Bi2Sb (bismuth antimonide) in R-3m, no. 166, start: HSE06; G0W0 from HSE06 with spin-orbit coupling; G₀W₀ margin of the topological class 0.05 eV; signed inversion gap at the G0W0 level (negative when bands are inverted) -1.62 eV; lasting inversion energy from one-shot GW -0.05 eV
Ag-Cd compound Ag2Cd in Cmcm, no. 63, no spin; r²SCAN; volume per atom 18.2 Å³ per atom
KPbP (potassium lead phosphide) in P3m1, no. 156, no spin; r²SCAN+rVV10; D_calc 4.98 g cm⁻³; atomisation energy per atom 2.91 eV/atom
Mn-Ni-Cu-Al compound Mn2NiCuAl2 in C2/m, no. 12; r²SCAN; bulk modulus B 117 GPa
GaAsSe in Pbam, (100) surface; r²SCAN; valence band maximum below the vacuum level 5.65 eV
CrSe2 (chromium selenide) in P-3m1, no. 164; r²SCAN+rVV10; D_calc 5.74 g cm⁻³; signed distance to the hull of all other phases (positive above) 43 meV atom⁻¹; atomisation energy per atom 3.70 eV/atom; total density of states (TDOS) at E_F 0.49 per eV per atom
Bi3GaTe6 (bismuth gallium telluride) in P-3m1, no. 164; r²SCAN+rVV10; D_calc 7.63 g cm⁻³; signed distance to the hull of all other phases (positive above) 132 meV atom⁻¹; atomisation energy per atom 2.73 eV/atom; total density of states (TDOS) at E_F 0.09 per eV per atom
trigonal Mg3Bi2; r²SCAN+rVV10; D_calc 5.91 g cm⁻³; signed distance to the hull of all other phases (positive above) -75 meV atom⁻¹; atomisation energy per atom 2.42 eV/atom; vs experiment: density 5.945 g/cm³ (298 K)
HfRhAs (hafnium rhodium arsenide) in Pnma, no. 62; r²SCAN; D_calc 12.19 g cm⁻³; signed distance to the hull of all other phases (positive above) 17 meV atom⁻¹; atomisation energy per atom 5.95 eV/atom; total density of states (TDOS) at E_F 0.06 per eV per atom
YMgFeCoGe2 in P-4m2, no. 115; r²SCAN; volume per atom 17.6 Å³ per atom
NaFeCr4S8 (sodium iron chromium sulfide) in Cm, no. 8, (100) facet; r²SCAN (remark: may be polar); surface energy σ 0.47 J/m^2
B2O3 in I213, no. 199; r²SCAN; heat of formation -2.51 eV/atom; vs experiment: B2O3 (phase not stated): formation enthalpy -1273.5 kJ/mol (298.15 K)